DFT results

With HSE06, we obtain for the (100) olivine-type LiScSiO4 surface (top layer Sc, then 2 O, from the bulk band edges) an electron affinity χ of -1.10 eV. With r²SCAN+rVV10 with HSE06 band edges, we obtain for a native arsenic interstitial (As_i) in In2AsP in P-4m2 (in the growth that favours it most) an E_f(q = +1, E_F = E_VBM) of 2.14 eV, an E_f(q = 0, E_F = E_VBM) of 2.88 eV and an E_f(q = -1, E_F = E_VBM) of 3.86 eV. Calculations on the (20-1) Ba2BiSbO6 surface in C2/m (top layer half a layer of Bi, then BaO2) with r2SCAN yield a depth of empty surface states below the conduction band minimum of 0.17 eV and an isotropic surface stress f (tensile positive) of 1.3 N/m. Calculations on calcium-site praseodymium (Pr_Ca) in CaMgSe2 in R-3m (in the growth that favours it most) with r²SCAN with HSE06 band edges (remark: further charges may be stable) yield a formation energy (E_F = E_g/2) of -0.27 eV.